{"formula": "monoclinic HfO2", "sg": "P21/c", "case": "Sc on Hf's site next to Y on Hf's site", "xc": "HSE06", "Eb for EF = Ev + Eg/2 (> 0 is attractive) [eV]": -0.17, "Eb for n-type limit, EF = Ec (> 0 is attractive) [eV]": -0.17, "Eb for neutral defects (> 0 is attractive) [eV]": 1.13}